Simulation summary

| formula | symmetry | theory | G [GPa] | Young's modulus of elasticity [GPa] | Poisson's ratio ν | density [g/cc] | bulk modulus (K) [GPa] | elastic anisotropy (universal index) |
|---|---|---|---|---|---|---|---|---|
| triclinic Mg$_{2}$Nb$_{2}$O$_{8}$Ta | P-1 | r²SCAN | 88.0 | 226 | 0.29 | 6.18 | 173 | 0.22 |
| monoclinic CrMo$_{4}$Ti | C2/m | r²SCAN | 94.8 | 247 | 0.30 | 8.92 | 206 | 0.41 |
| orthorhombic Ag$_{2}$PSe$_{3}$ | P2$_{1}$2$_{1}$2$_{1}$ | r²SCAN | 13.7 | 36.3 | 0.32 | 5.79 | 32.5 | 0.41 |
| Pr2Co2I | P63/mmc | r2SCAN+rVV10 | 28.3 | 73.1 | 0.29 | 6.95 | 58.3 | 0.19 |
| tetragonal AuK$_{5}$O$_{2}$Se | P4/mmm | r2SCAN+rVV10 | 13.3 | 34.5 | 0.30 | 3.36 | 28.1 | 1.5 |
| ErTaO4 | C2/c | r²SCAN | 80.7 | 209 | 0.30 | 9.54 | 171 | 0.35 |
| Ti3Pt4As4 | I-42m | r²SCAN | 44.1 | 120 | 0.36 | 9.77 | 141 | 0.82 |
| orthorhombic P$_{3}$SSc$_{4}$ | Cmmm | r²SCAN | 74.0 | 179 | 0.21 | 3.42 | 104 | 0.27 |
| monoclinic LaO$_{15}$Sr$_{4}$Ti$_{5}$ | C2/m | r2SCAN+U | 114 | 286 | 0.25 | 5.35 | 190 | 0.00 |
| hexagonal AlN$_{2}$SnZr$_{4}$ | P-6m2 | r²SCAN | 92.7 | 231 | 0.25 | 6.65 | 151 | 0.10 |
| orthorhombic PZn | Pbca | r²SCAN | 55.0 | 136 | 0.24 | 4.66 | 85.4 | 0.16 |
| monoclinic K$_{4}$S$_{14}$Ti$_{3}$ | C2/c | r²SCAN | 10.3 | 26.4 | 0.28 | 2.44 | 19.2 | 1.8 |
| Ca2NiCuGa | Imm2 | r²SCAN | 28.7 | 73.8 | 0.29 | 4.54 | 56.3 | 0.60 |
| rhombohedral CoIr$_{2}$Sc$_{4}$ | R-3m | r²SCAN | 47.5 | 125 | 0.32 | 8.07 | 117 | 0.52 |
| orthorhombic Al$_{2}$NiY | Cmcm | r²SCAN | 64.2 | 158 | 0.23 | 4.72 | 95.5 | 0.43 |
| Ti6GaC3 | P21/m | r²SCAN | 82.0 | 209 | 0.27 | 4.97 | 152 | 0.71 |